Calculated properties

Crystal & Case & Theory & Remark & Result \\
\hline
O₆₆.₆₇Zr₃₃.₃₃ glass & interstitial bromine & DFT-HSE06 & this method failed its lab check; a learned potential made the glass & standard deviation over sites of the transition level above valence band (+1/0) 0.37 eV; standard deviation over sites of the transition level above valence band (0/-1) 0.25 eV; standard deviation over sites of the transition level above valence band (+1/-1) 0.26 eV \\
N₄₀O₂₀Si₄₀ glass & iron at the silicon position & DFT-HSE06 & this method failed its lab check in oxides; a learned potential made the glass & standard deviation over sites of the transition level above valence band (0/-1) 0.19 eV; standard deviation over sites of the transition level above valence band (-1/-2) 0.49 eV \\